Simulation summary

rev-vdW-DF2 run on O3(ads) on PhEt/Ru(10-15) (PhEt coverage 1.8 nm⁻²), 1.69 nm² cell, PhEt: ethylbenzene (remark: includes a transfer of charge that depends on the cell, and is probably overstated; an adsorbed state may be short-lived; only a state on top of the layer, and a chemisorbed one may have been missed; it may split as it lands) finished: net atoms-in-molecules (AIM) charge of the adsorbate = -0.59 e, adsorption-induced work function change = 0.83 eV, top harmonic vibrational frequency of the adsorbed species = 1005 cm^-1
harmonic transition-state theory on rev-vdW-DF2 run on ZrHI3* + H* → ZrI3* + H2* step on Al-terminated ZrAl3(110) with the D0₂₃ structure (remark: this method missed its lab check on barriers; the saddle is only one stage's, and another may be higher; a lower path, on which other bonds change too, may exist; DFT didn't follow the whole path) finished: log10 of the forward rate coefficient in s⁻¹ per surface site at 200 °C, for unit coverages of the reactants = 2.3, log10 of the forward rate coefficient in s⁻¹ per surface site at 300 °C, for unit coverages of the reactants = 4.6, log10 of the forward rate coefficient in s⁻¹ per surface site at 400 °C, for unit coverages of the reactants = 6.1, log₁₀(k_−1/s⁻¹), reverse step, per site with θ = 1 for each reacting adsorbate, T = 300 °C = 9.2